near-interfacial V_O in an amorphous Al2O3/SiO2 bilayer, both layers amorphous (5.2 Å into the amorphous Al2O3 from interface 1, total charge 0, reaction: among the atoms of the O vacancy + H2, a step that breaks Al-O, Al-H, Al-H, Al-O, Al-H and Al-O and forms Al-O, Al-O, Al-O and Al-H) was studied in r2SCAN (remark: one path at one site in one model; a more direct path may be much lower; more than one step, with one saddle converged; not checked against measurements), where its energy of the transition state relative to the neutral site alone and H2 in the gas equals -0.48 eV.